formula, system, method, remark, forward intrinsic coercive field (maximum-slope estimate from the switching path) [MV/cm], "intrinsic switching field from the maximum slope of the energy path, backward [MV/cm]"
wz-AlN with a cation-site Sc concentration of 25%, "zero stress, one Al36Sc12N48 SQS supercell, coherent switching path through the planar layered-hexagonal structure", r2SCAN+rVV10, this method missed its lab check; real films switch at far lower fields, 17.4, 16.7
"Pca2₁ HfO2 with 3.12% Ba on cation sites, compensated by vacancies on 1.56% of O sites", "uniform switching with polar-spacer interchange, (001) film, ε_biax = -2%, one quasirandom Hf31BaO63 cell", GGA-PBEsol, the same calculation in r2SCAN+rVV10 missed its lab check; real films switch at far lower fields, 16.2, 14.4
wurtzite GaN with 16.7% Mg and 16.7% Ti on the cation sublattice, "zero stress, one Ga32Mg8Ti8N48 SQS supercell, coherent switching path through the planar layered-hexagonal structure", r2SCAN+rVV10, this method missed its lab check; real films switch at far lower fields, 25.0, 25.7
"polar orthorhombic ZrO2 containing Ge on 6.25% of the cation sites in a planar arrangement, adjacent cation planes normal to the b axis being filled in turn", "zero stress, Zr30Ge2O64 supercell, homogeneous switching with the polar and spacer layers exchanging roles", DFT-LDA, the same calculation in r2SCAN+rVV10 missed its lab check; real films switch at far lower fields, 10.7, 10.4
"Pca2₁ Hf0.5Zr0.5O2 with 12.5% Sc on cation sites, compensated by vacancies on 3.12% of O sites", "no applied stress, Hf14Zr14Sc4O62 quasirandom supercell (one configuration), homogeneous reversal via polar-spacer layer interchange", r2SCAN+rVV10, this method missed its lab check; real films switch at far lower fields, 7.7, 4.3
"Gd–Ti co-doped polar o-phase ZrO2 (Pca2_1) with Gd on 6.25% and Ti on 3.12% of cation sites, compensated by vacancies on 1.56% of O sites", "zero stress, single Zr29Gd2TiO63 SQS, homogeneous polarization switching via the tetragonal phase", GGA-PBEsol, the same calculation in r2SCAN+rVV10 missed its lab check; real films switch at far lower fields, 6.4, 6.2
"Sc,F-codoped polar orthorhombic HfO2 (Pca2₁) with Sc on 3.12% of cation sites and F on 1.56% of anion sites", "no applied stress, Hf31ScO63F quasirandom supercell (one configuration), homogeneous reversal via polar-spacer layer interchange", GGA-PBEsol, the same calculation in r2SCAN+rVV10 missed its lab check; another path to the same state is lower; real films switch at far lower fields, 17.2, 15.1
"Pca2₁ HfO2 with 3.12% Pb on cation sites, compensated by vacancies on 1.56% of O sites", "no applied stress, Hf31PbO63 quasirandom supercell (one configuration), homogeneous reversal via polar-spacer layer interchange", GGA-PBEsol, the same calculation in r2SCAN+rVV10 missed its lab check; another path to the same state is lower; real films switch at far lower fields, 15.8, 13.8
polar orthorhombic (Pca21) Hf0.5Zr0.5O2 with Sc on 12.5% of the cation sites and Ta on 12.5% of the cation sites, "stress-free, one quasi-random Hf12Zr12Sc4Ta4O64 cell, uniform polarization reversal through the tetragonal structure", GGA-PBEsol, the same calculation in r2SCAN+rVV10 missed its lab check; real films switch at far lower fields, 14.2, 17.6
wurtzite AlN with Sc on 41.7% of the cation sites, "(0001) film at -1% biaxial strain, one quasi-random Al28Sc20N48 cell, uniform polarization reversal through the layered hexagonal structure", r²SCAN, the same calculation in r2SCAN+rVV10 missed its lab check; real films switch at far lower fields, 23.2, 23.4
"Pca2₁ ZrO2 with 6.25% Mg on cation sites, compensated by vacancies on 3.12% of O sites", "unstressed, one Zr30Mg2O62 SQS, uniform polarization inversion, SA-type oxygen displacement across the cation planes, Pbcm structure on the path", r²SCAN, the same calculation in r2SCAN+rVV10 missed its lab check; real films switch at far lower fields, 21.9, 12.9
"Pca2₁ HfO2 with 6.25% Sr on cation sites, compensated by vacancies on 3.12% of O sites", "no applied stress, Hf30Sr2O62 quasirandom supercell (one configuration), homogeneous reversal via polar-spacer layer interchange", r2SCAN+rVV10, this method missed its lab check; real films switch at far lower fields, 8.2, 4.6
"La–Ti co-doped polar o-phase ZrO2 (Pca2_1) with La on 6.25% and Ti on 3.12% of cation sites, compensated by vacancies on 1.56% of O sites", "unstressed, one Zr29La2TiO63 SQS, uniform polarization inversion, SA-type oxygen displacement across the cation planes, Pbcm structure on the path", r2SCAN+rVV10, this method missed its lab check; real films switch at far lower fields, 12.9, 13.0
polar orthorhombic (Pca21) HfO2 with Ti on 6.25% of the cation sites, "(111) film with εxx = εyy = +3% in the film plane, one Hf30Ti2O64 SQS supercell, homogeneous reversal via space group Pbcm, O atoms traversing the cation planes", DFT-LDA, the same calculation in r2SCAN+rVV10 missed its lab check; real films switch at far lower fields, 17.7, 18.7
polar orthorhombic (Pca21) ZrO2 with Te on 12.5% of the cation sites, "unstressed, one Zr28Te4O64 SQS, uniform polarization inversion, SA-type oxygen displacement across the cation planes, Pbcm structure on the path", GGA-PBEsol, the same calculation in r2SCAN+rVV10 missed its lab check; real films switch at far lower fields, 16.5, 16.9
wz-GaN with a cation-site Gd concentration of 25%, "zero stress, one Ga36Gd12N48 SQS supercell, coherent switching path through the planar layered-hexagonal structure", GGA-PBEsol, the same calculation in r2SCAN+rVV10 missed its lab check; real films switch at far lower fields, 26.8, 25.3